First-principles data

| Compound | Symmetry | System | Method | Result |
|---|---|---|---|---|
| PbLi2O2 | C2/c, no. 15 | F substituting for O (F_O) | the study of a defect (r2SCAN, against HSE06's band edges, with one trapped carrier's self-interaction removed) | defect's formation energy in mid-gap, under the growth that favours it 0.36 eV |
| Pd3Rb2S4 | Fmmm, no. 69 | interstitial H atom (H_i) | the study of a defect (r2SCAN, against HSE06's band edges, with one trapped carrier's self-interaction removed) | defect's formation energy in mid-gap, under the growth that favours it 1.62 eV |
| SnBaS2 | P21/c, no. 14 | In substituting for Sn (In_Sn) | the study of a defect (r2SCAN, against HSE06's band edges) | defect's formation energy in mid-gap, under the growth that favours it 0.71 eV |
| Hg2CuBS4 | I-4, no. 82 | interstitial H atom (H_i) | the study of a defect (r2SCAN, against HSE06's band edges) | defect's formation energy in mid-gap, under the growth that favours it 1.11 eV |
| Al2SbAs | R3m, no. 160 | interstitial H atom (H_i) | the study of a defect (r2SCAN+rVV10, against HSE06's band edges) | defect's formation energy in mid-gap, under the growth that favours it 1.53 eV |
| Sn2TeS | P21/m | interstitial H | the study of a defect (r2SCAN+rVV10, against HSE06's band edges) | defect's formation energy in mid-gap, under the growth that favours it 1.59 eV |
| scheelite-type strontium tungsten oxide | - | interstitial Cl atom (Cl_i) | the study of a defect (r2SCAN, against HSE06's band edges) | defect's formation energy in mid-gap, under the growth that favours it 3.15 eV; mid-gap cost of interstitial Cl from its element 1.95 eV |
| Bi2GeO5 | Cmc21, no. 36 | In substituting for Ge (In_Ge) | the study of a defect (r2SCAN, against HSE06's band edges, with one trapped carrier's self-interaction removed) | defect's formation energy in mid-gap, under the growth that favours it 0.67 eV |
| RbCuHfS3 | Cmcm | interstitial H | the study of a defect (r2SCAN, against HSE06's band edges) | defect's formation energy in mid-gap, under the growth that favours it 1.75 eV; formation energy of interstitial H⁺ at the valence-band top 0.92 eV |
| wurtzite cadmium(II) selenide | - | Ag substituting for Cd (Ag_Cd) | the study of a defect (r2SCAN, against HSE06's band edges, with one trapped carrier's self-interaction removed) | defect's formation energy in mid-gap, under the growth that favours it 0.62 eV |
| Al5AgSe5S3 | P-43m, no. 215 | interstitial H atom (H_i) | the study of a defect (r2SCAN, against HSE06's band edges) | defect's formation energy in mid-gap, under the growth that favours it 1.63 eV |
| MoSi2N4 | R3m, no. 160 | C substituting for N (C_N) | the study of a defect (r2SCAN+rVV10, against HSE06's band edges) | defect's formation energy in mid-gap, under the growth that favours it 1.72 eV |
| Al3Zn2Cd2Cu3Te8Se2 | C2, no. 5 | interstitial H atom (H_i) | the study of a defect (r2SCAN, against HSE06's band edges) | defect's formation energy in mid-gap, under the growth that favours it 1.71 eV |
| CdHg2TeSe2 | Cmc21, no. 36 | interstitial H atom (H_i) | the study of a defect (r2SCAN+rVV10, against HSE06's band edges) | defect's formation energy in mid-gap, under the growth that favours it 0.95 eV |
| BaPdSe2O6 | C2/c, no. 15 | As substituting for Se (As_Se) | the study of a defect (r2SCAN, against HSE06's band edges) | defect's formation energy in mid-gap, under the growth that favours it 1.17 eV |
| Al5In3O12 | Ia-3d, no. 230 | interstitial H atom (H_i) | the study of a defect (r2SCAN, against HSE06's band edges) | defect's formation energy in mid-gap, under the growth that favours it 0.20 eV |
| Ga5Cd10Cu4LiS20 | P2, no. 3 | In substituting for Cd (In_Cd) | the study of a defect (r2SCAN, against HSE06's band edges) | defect's formation energy in mid-gap, under the growth that favours it -0.08 eV |
| Y3CuSiSe7 | P63 | As on Se's site | the study of a defect (r2SCAN, against HSE06's band edges) | defect's formation energy in mid-gap, under the growth that favours it 0.96 eV; peak energy of the acceptor's emission 1.40 eV |
| ZnMg3O4 | Pm-3m, no. 221 | interstitial H atom (H_i) | the study of a defect (r2SCAN, against HSE06's band edges, with one trapped carrier's self-interaction removed) | defect's formation energy in mid-gap, under the growth that favours it 2.16 eV |
| YTlTeSe | R-3m, no. 166 | interstitial H atom (H_i) | the study of a defect (r2SCAN+rVV10, against HSE06's band edges) | defect's formation energy in mid-gap, under the growth that favours it 1.01 eV |
| Zn2Mg5O7 | C2/m, no. 12 | interstitial F atom (F_i) | the study of a defect (r2SCAN, against HSE06's band edges) | defect's formation energy in mid-gap, under the growth that favours it 4.59 eV; mid-gap cost of interstitial F from its element 1.26 eV |
| Cd4TeS3 | R3m | interstitial H | the study of a defect (r2SCAN+rVV10, against HSE06's band edges) | defect's formation energy in mid-gap, under the growth that favours it 1.69 eV |
| AlInCdGeP4 | Pc, no. 7 | Si substituting for Al (Si_Al) | the study of a defect (r2SCAN, against HSE06's band edges) | defect's formation energy in mid-gap, under the growth that favours it 0.31 eV |
| GaInCu2O4 | P-3m1, no. 164 | N substituting for O (N_O) | the study of a defect (r2SCAN, against HSE06's band edges, with one trapped carrier's self-interaction removed) | defect's formation energy in mid-gap, under the growth that favours it 3.16 eV |
| WBa3N4 | Pbca, no. 61 | C substituting for N (C_N) | the study of a defect (r2SCAN, against HSE06's band edges) | defect's formation energy in mid-gap, under the growth that favours it 1.74 eV |
| CdHg2Se3 | Cc, no. 9 | interstitial H atom (H_i) | the study of a defect (r2SCAN+rVV10, against HSE06's band edges) | defect's formation energy in mid-gap, under the growth that favours it 0.83 eV |
| Ca3PbO | P63/mmc | interstitial H | the study of a defect (r2SCAN, against HSE06's band edges) | defect's formation energy in mid-gap, under the growth that favours it 0.45 eV |
| Si4CS6 | F-43m, no. 216 | B substituting for C (B_C) | the study of a defect (r2SCAN+rVV10, against HSE06's band edges, with one trapped carrier's self-interaction removed) | defect's formation energy in mid-gap, under the growth that favours it -0.63 eV |
| NaInSe2 | R-3m | As on Se's site | the study of a defect (r2SCAN+rVV10, against HSE06's band edges, with one trapped carrier's self-interaction removed) | defect's formation energy in mid-gap, under the growth that favours it 1.17 eV |
| BeGeAsP | Cc, no. 9 | B substituting for Ge (B_Ge) | the study of a defect (r2SCAN, against HSE06's band edges) | defect's formation energy in mid-gap, under the growth that favours it 0.89 eV |
| CuBS2 | Pna21, no. 33 | interstitial H atom (H_i) | the study of a defect (r2SCAN+rVV10, against HSE06's band edges) | defect's formation energy in mid-gap, under the growth that favours it 1.53 eV; formation energy of interstitial H⁺ at the valence-band top 1.06 eV |
| Be4Sb2Te3 | I41/amd, no. 141 | interstitial H atom (H_i) | the study of a defect (r2SCAN+rVV10, against HSE06's band edges) | defect's formation energy in mid-gap, under the growth that favours it 1.55 eV |